Formula & System & Theory & Remark & NQCC C_Q for ¹⁷O [MHz] & Electric field gradient asymmetry parameter \\
\hline
amorphous indium zinc oxide with an atomic In:Zn ratio of 1:1 & O atom (bonded to 3 In and 1 Zn; 2.98 Å from the defect) at interstitial H (charge +1; as a hydroxyl; nearest metals Zn at 2.2 Å, In at 2.6 Å, In at 2.7 Å, In at 2.7 Å and In at 2.9 Å) & r²SCAN & such values missed their lab check; a learned potential made the glass & 3.46 & 0.84 \\
amorphous In-Ga-Zn oxide (In:Ga:Zn = 1:1:2) & O atom (of a hydroxyl; neighbours Zn at 2.09 Å (which has 4 O), In at 2.16 Å (6 O), In at 2.32 Å (5 O); H at 0.995 Å; 1.0 Å from the defect) at interstitial H (charge +1; as a hydroxyl; nearest metals Zn at 2.5 Å, Zn at 2.5 Å, In at 2.7 Å, In at 2.7 Å and In at 2.7 Å) & LAK on r2SCAN geometries & such values missed their lab check; a learned potential made the glass; includes a lasting rearrangement of the glass & -4.69 & 0.51 \\